monoclinic C6H5N3OS [P21] (at 2 GPa) was studied in r2SCAN+D3(BJ), where its longest S bond length in the first coordination shell equals 1.712 Å and its relative change in volume ΔV/V_0 equals -9.218 %.
Within HSE06, ZnCd4S4Se [P1] (-1% uniaxial strain along [010]) is found to have a longest S bond length in the first coordination shell of 2.555 Å and a mean transverse strain ε_trans of 0.337 %.
HfZr2S3Te3 [Cm] (+2.4% biaxial strain in the (001) plane) was studied in r2SCAN+D3(BJ), where its longest S bond length in the first coordination shell equals 2.631 Å and its out-of-plane strain normal to (001) equals -1.354 %.
monoclinic AgBi3S5 [C2/m] (+3% biaxial strain in the (100) plane) was studied in r²SCAN, where its longest S bond length in the first coordination shell equals 3.059 Å and its out-of-plane strain normal to (100) equals -3.109 %.
Within r²SCAN, Sc4S3 [Cmmm] (-1.5% biaxial strain in the (001) plane) is found to have a longest S bond length in the first coordination shell of 2.567 Å and an out-of-plane strain normal to (001) of 1.134 %.
Within r²SCAN, Li2CuSbS4 [Pc] (-2% biaxial strain in the (001) plane) is found to have a longest S bond length in the first coordination shell of 2.480 Å and an out-of-plane strain normal to (001) of 2.142 %.
Within PBEsol, monoclinic SSe4Sn5 [C2/m] (at 1.5 GPa) is found to have a longest S bond length in the first coordination shell of 2.878 Å and a relative change in volume ΔV/V_0 of -2.477 %.
Within r²SCAN, orthorhombic Ge6S2Se3SnTe2 [Imm2] (at 4 GPa) is found to have a longest S bond length in the first coordination shell of 3.020 Å and a relative change in volume ΔV/V_0 of -8.801 %.